crystal & space group & case & method & remark & result \\
\hline
O adatom on W(100) & - & 1.2 O/nm², most stable site & BEEF-vdW on rescaled rev-vdW-DF2 geometries & the same calculation in rev-vdW-DF2 missed its lab check on pure metals & energy change on adsorbing one oxygen atom from gaseous H$_{2}$O, leaving H$_{2}$ in the gas phase (negative if energy is released) -1.74 eV \\
single Co adatom at an A step (with a square microfacet) of Zr(0001) & - & - & RPBE & the same calculation in r2SCAN+rVV10 missed its lab check on metal adatoms; functionals disagree on its spin; the slab's magnetism may be an artefact & adatom adsorption energy at the lower step edge, referenced to the isolated atom (negative if bound) -4.894 eV \\
4H-SiC(0001) with a monolayer of H (one on each outermost Si atom) & - & etch step (*C)3Si• + CHF3(g) → (*C)3SiF + CHF2(g) (the dangling bond taking F from CHF3), 0.98 nm² supercell & transition-state theory on HSE06-D3(BJ)//r2SCAN+rVV10 with a CCSD(T) cluster correction & this method missed its lab check on barriers; on the hexagonally stacked one of this polytype's two terraces; semilocal DFT tends to lower or remove radicals' barriers & log₁₀ of the barrier-crossing rate (s⁻¹ per free site) from the gas phase at 25 °C and 1 Torr -19.3; log₁₀ of the barrier-crossing rate (s⁻¹ per free site) from the gas phase at 250 °C and 1 Torr -9.8; log₁₀ of the barrier-crossing rate (s⁻¹ per free site) from the gas phase at 600 °C and 1 Torr -4.4; log10 of the elementary-step rate constant in s⁻¹ from the adsorbed state at T = 25 °C -10.8 \\
amorphous oxide of Ga and Zn in the atomic ratio 1:2 & - & O atom (bonded to 2 Ga and 2 Zn; 3.73 Å from the defect) at an O vacancy (charge +2; the missing O was bonded to 4 Zn; nearest metals Zn at 2.2 Å, Zn at 2.6 Å, Zn at 2.8 Å, Ga at 3.1 Å and Zn at 3.3 Å) & r²SCAN & not checked against measurements; a learned potential made the glass; includes a lasting rearrangement of the glass; without the cell's charged background, about 0.2 eV higher per unit of positive charge; with the core hole its sign may differ & initial-state O 1s core-level shift (CLS) from the mean O binding energy in the defect-free film 0.52 eV; initial-state O 1s core-level binding energy shift relative to the same atom in the defect-free structure 0.02 eV \\
bare (0001)-oriented cobalt surface & - & ordered monolayer of the carboxylic acid C12H22O2 (R-COOH → RCOO* + ½ H2, R = undec-10-enyl), 4.76 × 10¹⁴ molecules/cm², 1 per cell & rev-vdW-DF2 & this kind of calculation missed its lab check; such changes were mostly too negative & coating-induced work function change -1.25 eV \\
θ-Al$_{2}$O$_{3}$ & C2/m, No. 12 & defect pair of Mg incorporated on the Al sublattice and Si incorporated on the Al sublattice ($\mathrm{Mg_{Al}}$–$\mathrm{Si_{Al}}$), charge -1, spin 1/2, on the Al site with 4 O at a mean 1.77 Å and the Al site with 6 O at a mean 1.93 Å, about C1 symmetry, nucleus: Al with 4 O at 1.77 to 1.82 Å, 2.56 Å from the atom with the most spin & HSE & this charge is never the stable one; the isotropic part lacks core polarization & principal ²⁷Al hyperfine coupling of smallest magnitude 117 MHz; ²⁷Al principal hyperfine constant A$_{ii}$ (middle in magnitude) 118 MHz; aluminum-27 A-tensor principal value with the largest magnitude 161 MHz \\
P at the coincidence interface of Cu(111) with C-terminated 3C-SiC(-1-1-1) & - & one solute atom per 0.72 nm², matched at 13:9 surface cells, rotated by 13.9°, SiC strained by -1.4% and -1.4% & r²SCAN & not checked against measurements; an idealized interface, with no sites tried inside the SiC & minimum segregation energy over all sites, relative to a substitutional site in bulk Cu (negative if bound) -0.86 eV \\
hafnon (HfSiO$_{4}$) & - & Sr incorporated on the Hf sublattice ($\mathrm{Sr_{Hf}}$), Δμ$_{i}$ = 0 for all elements, relative to the elemental phases & r2SCAN with HSE06 band edges & not checked against measurements & energy of defect formation with the Fermi level at the gap centre 4.23 eV; thermodynamically stable charge state at E$_{F}$ = E$_{VBM}$ + E$_{g}$/2 -2 e \\
monoclinic HfO$_{2}$ & P2$_{1}$/c, No. 14 & defect pair of La incorporated on the Hf sublattice and a F interstitial ($\mathrm{La_{Hf}}$–$\mathrm{F_{i}}$), charge -2, atom: O with 2 Hf at 2.00 to 2.09 Å, 1 La at 2.35 Å, 1 F at 2.38 Å and 1 O at 2.39 Å, 2.3 Å from the defect & PBEsol ΔSCF on r2SCAN geometries & such values missed their lab check & O 1s BE shift referenced to the same crystallographic site in the pristine host -1.07 eV; ΔE$_{B}$(O 1s) relative to the perfect-crystal O site average -1.30 eV \\
hydroxylated α-cristobalite SiO$_{2}$(101) (single silanols, 4.9 OH/nm²) & - & band of the O-H stretch of OH bonded to Al and Hf (one mode per cell) at the reacting site after the step Hf-O-H* + AlMe3 → Hf-O-AlMe2* + CH4 (earlier: HfCl4 binds at O-H and loses Cl as HCl, then H2O replaces the grafted group's Cl with OH, releasing HCl (three times)), 1.6 nm² supercell & GGA-PBEsol & not checked against measurements; the product may have lower forms & out-of-plane IR intensity per cell 25 km/mol \\
β-Si$_{3}$N$_{4}$(0001) (NH$_{2}$: 6.0 nm⁻², NH: 6.0 nm⁻²) & - & band of the N-C stretch of CH2 bonded to C and N (mixed with the C-C stretch of CH3 bonded to C; rock of CH3 bonded to C; the lower in wavenumber of 2 such; one mode per cell) at the reacting site before the step N-Hf(NH2)(NEtMe)2* + NH3 → N-Hf(NH2)2(NEtMe)* + HNEtMe (earlier: Hf(NEtMe)4 binds at N-H and loses NEtMe as HNEtMe, then NH3 replaces the grafted group's NEtMe with NH2, releasing HNEtMe), 1.5 nm² supercell & r2SCAN+rVV10 & not checked against measurements & out-of-plane IR intensity per cell 0.7 km/mol \\
diamond cubic Si & Fd-3m & interstitial C next to interstitial F, net spin 1 μB at charge 0 and 0 μB at charge -1 & HISS & - & offset ΔQ of the potential energy curve minima for charge states 0 and -1 0.86 amu^½ Å; maximum atomic displacement between charge states 0 and -1 0.06 Å \\
gas-phase dissociation MnCp(CO)(SMe2) → MnCp(SMe2) + CO & - & - & ωB97M-V//ωB97X-D3(BJ) & not checked against measurements & BDE at 0 K 1.00 eV \\
gaseous CoCp(CO)(NCMe) & - & name: (acetonitrile)(carbonyl)(cyclopentadienyl)cobalt & ωB97M-V//ωB97X-D3(BJ) & not checked against measurements; the double hybrid and the other functionals disagree; a ground state's spin is unsure; the ion may have a lower form; spin-contaminated & adiabatic electron affinity (AEA) with the anion as a loose complex of fragments 0.96 eV \\
H$_{2}$ dissociation (H$_{2}$* → 2 H*) on Mo(110) with 12.5 preadsorbed CO per nm² & - & 1.12 nm² surface supercell & harmonic transition-state theory on optB88-vdW//rev-vdW-DF2 & the same calculation in rev-vdW-DF2 missed its lab check on clean surfaces' barriers; getting through the layer probably has a higher barrier & log10 of the reverse rate constant in s⁻¹ at 300 °C, per site at unit coverages 0.0 \\
amorphous mixed oxide of indium, gallium and zinc in the atomic proportions 3:1:2 & - & O atom (neighbours In at 2.04 Å (which has 6 O), In at 2.08 Å (6 O), In at 2.19 Å (6 O)), quenched structure 7, no defects, broadening of 1 eV, energy axis shifted so the ZnO peak matches experiment & LAK with a full core hole on r2SCAN geometries & not checked against measurements; a learned potential made the glass & X-ray absorption cross-section σ at O K-edge peak 1 of 2 1.12 Mb; O K-edge XAS peak cross-section (peak 2 of 2) 0.75 Mb \\
a-La$_{2}$O$_{3}$/a-HfO$_{2}$ interface with a nearby oxygen vacancy & - & 2.3 Å into the amorphous HfO2 from interface 1, total charge +1, reaction: H in the O vacancy → the vacancy + H on a nearby anion & r2SCAN + harmonic transition-state theory & one path at one site in one model; only H's modes are counted, with one too many at the saddle; no tunnelling; not checked against measurements & factor by which the forward reaction is faster with hydrogen than with deuterium at 125 °C 0.5; factor by which the forward reaction is faster with hydrogen than with deuterium at 400 °C 0.7; factor by which the reverse reaction is faster with hydrogen than with deuterium at 125 °C 1.1; factor by which the reverse reaction is faster with hydrogen than with deuterium at 400 °C 1.0 \\
h-BN & P63/mmc & Be on B's site, at the measured lattice, charge 0, spin 1/2, about C2v symmetry, nucleus: N with 2 B at 1.44 Å and 1 Be at 1.58 Å, with the most spin & HSE & - & isotropic ¹⁴N hfcc 14.3 MHz; ¹⁴N dipolar HFCC A$_{dip}$ (A∥ = A$_{iso}$ + 2A_dip) 22.7 MHz; ¹⁴N quadrupole coupling constant e²qQ/h 4.47 MHz; quadrupolar asymmetry parameter η$_{Q}$ 0.72; Voronoi atomic spin population ρ 0.459 electrons; N$_{s}$↑ − N$_{s}$↓ in the atom's PAW sphere 0.011 electrons \\
AlTi & P4/mmm, No. 123 & helium trapped by the aluminum vacancy & RPBE on rescaled r2SCAN geometries & not checked against measurements; run without spin, though r2SCAN would give the crystal moments & log₁₀ c$_{v}$ for 50% He trapping at 100 °C (c$_{v}$ in vacancies per host atom) -31.9; log₁₀ c$_{v}$ for 50% He trapping at 400 °C (c$_{v}$ in vacancies per host atom) -18.3; log₁₀ c$_{v}$ for 50% He trapping at 800 °C (c$_{v}$ in vacancies per host atom) -11.9 \\
ZrCl3 adsorbed on Al-terminated D023-ZrAl3(110) & - & - & r2SCAN+rVV10//rev-vdW-DF2 & the same calculation in rev-vdW-DF2 missed its lab check on binding energies & harmonic Gibbs free energy of adsorption at 10 Pa and 200 °C -1.55 eV; harmonic Gibbs free energy of adsorption at 10 Pa and 300 °C -1.27 eV; harmonic Gibbs free energy of adsorption at 10 Pa and 400 °C -1.00 eV \\
bixbyite In$_{2}$O$_{3}$ & - & Os incorporated on the In sublattice ($\mathrm{Os_{In}}$), In site surrounded by 6 O atoms averaging 2.18 Å away, m$_{tot}$(q = +3) = 2 μB, m$_{tot}$(q = +2) = 3 μB, q = +3 not in its ground-state configuration & HSE & the carrier changes its orbital on the way; the host also self-traps holes; such barriers missed their lab check, and real ones can be far lower & classical activation energy for hole capture at charge +2, from the CC diagram 0.08 eV; ΔE$_{b}$ for h⁺ capture (Marcus), initial charge state +2 0.08 eV \\
m-phase (P21/c) Hf$_{0.5}$Zr$_{0.5}$O$_{2}$(001) capacitor with Pt(110) top and bottom electrodes shorted together & - & 8 cation planes thick, ordered alloy, clamped to the polar phase's lattice, twofold axis a along the polar phase's long axis, fcc Pt strained to fit the film, abrupt single-domain model & RPBE on r2SCAN+rVV10 geometries & not checked against measurements; the electrode is strained by up to 5.7%; an electrode reconstructed & out-of-plane E-field magnitude inside the film 0.0 MV/cm \\
gas-phase ligand exchange NiH(tmeda)Cl + BH3 → NiH2(tmeda) + BH2Cl & - & tmeda: tetramethylethylenediamine & r2SCAN-D4//ωB97X-D3(BJ) & not checked against measurements; a ground state's spin is unsure & ΔH of reaction at 298 K 21.4 kJ mol⁻¹ \\
β-ZrF4(100) with one added ZrF4 unit & - & ligand transfer F* + BCl3 → Cl* + BFCl2, which hands Cl to the added Zr atom (originally bonded to 6 F), 1.54 nm² cell & HSE06-D3(BJ)//r2SCAN+rVV10 & not checked against measurements & adsorption energy of the reactant in the initial state, negative when bound -0.64 eV; overall reaction energy, separated reactants to separated products -0.34 eV; energy change from the separated reactants to the products as adsorbed, desorption not included -0.62 eV; product desorption energy 0.29 eV \\
Si-N bond breaking by aqueous N(CH$_{3}$)$_{4}$⁺/OH⁻ etchant in the Si nitride model cluster Si(OH)$_{2}$F-NHSiH$_{3}$ & - & associative reaction path, 1 M etchant as a preformed complex, 3 added explicit waters & r2SCAN-D4/SMD//B3LYP-D4 & this method missed its lab check; ωB97M-V's Si-N barriers are far below those from measured etch rates & ΔG‡(25 °C, largest rise from reactants or any earlier minimum) 58.4 kJ mol⁻¹; log10 of the reaction rate per bond in 1/s from the Eyring equation at 25 °C with the preassociated etchant complex at 1 M 2.6 \\
Si dangling bond back-bonded to three O atoms near the SiO$_{2}$/Si(001) interface & - & 3.1 Å into the amorphous SiO2 from interface 1, total charge 0, reaction: Si-F + H2O → Si-OH + HF & HISS & one path at one site in one model; not checked against measurements & forward activation energy 1.52 eV; reverse activation energy 1.11 eV; ΔE = E$_{final}$ − E$_{initial}$ 0.41 eV \\
Al$_{3}$Ru$_{2}$ & I4/mmm, No. 139 & Br hopping between interstitial positions & r²SCAN & not checked against measurements; the small cell strains the interstitial, raising its energy; the small cell strains the saddle, raising its energy; reaching this path from the most stable site may cost more & 3D migration energy barrier E$_{m}$ without zero-point correction 3.19 eV; ZPE-corrected migration barrier for 3D diffusion 3.18 eV \\
a-HfO$_{2}$/1L-WS$_{2}$ heterostructure & - & O atom (bonded to 4 Hf at 2.06 to 2.44 Å; 4.2 Å from the defect's centre; 4.1 Å into the amorphous HfO2 from the other interface) at an O vacancy (charge +2; 6.2 Å into the amorphous HfO2 from the interface) in a stack & HSE06 ΔSCF on HSE06+D3(BJ) geometries & atoms' shifts narrowly missed their lab check; one small model of the interface; includes a wider rearrangement of the stack & core-level shift (CLS) of O 1s from its mean binding energy inside the pristine (defect-free) amorphous HfO$_{2}$ 0.67 eV \\
GaN & - & defect pair of Be incorporated on the Ga sublattice and P incorporated on the N sublattice ($\mathrm{Be_{Ga}}$–$\mathrm{P_{N}}$), charge +1, atom: P with 1 N at 1.89 Å, 1 Be at 2.14 Å and 3 Ga at 2.24 to 2.49 Å, part of the defect & r2SCAN ΔSCF & such values missed their lab check, which had only other elements & P 2p binding energy minus that of phosphorus substituting for gallium in charge state +2 -4.46 eV; P 2p initial-state CLS vs. P_Ga (q = +2) -3.87 eV; final-state contribution to the P 2p core-level shift relative to P on the Ga site in charge state +2 -0.59 eV \\
baddeleyite (ZrO$_{2}$) & - & Pd incorporated on the Zr sublattice ($\mathrm{Pd_{Zr}}$), overall spin moment 0 μB when the defect charge is 0, 1 μB when it is -1 & r2SCAN + one-dimensional multiphonon theory with HSE06 coupling & the host also self-traps holes; other routes probably dominate; such values missed their lab check badly, and real capture can be far faster & direct multiphonon hole capture cross-section at room temperature, charge state -1 7.4e-18 cm² \\
amorphous Ga-Zn oxide (Ga:Zn = 1:5) & - & O atom (bonded to 4 Zn; 2.92 Å from the defect) (the lower in coupling of 2 such) at an O vacancy holding one H (charge +1; as H on metal; the missing O was bonded to 5 Zn; nearest metals Zn at 1.9 Å, Zn at 2.3 Å, Zn at 2.3 Å, Zn at 2.4 Å and Zn at 2.7 Å) & r²SCAN & such values missed their lab check; a learned potential made the glass & ¹⁷O QCC (C_Q) -4.19 MHz; η$_{Q}$ 0.13 \\
bare (0001)-oriented ruthenium surface & - & intact adsorbed AlMeCl2, adsorbed at an areal density of 0.99/nm² & r2SCAN on r2SCAN+rVV10 geometries & at best metastable, as a reacted form is lower & work function Φ of the adsorbate/substrate system 5.01 eV \\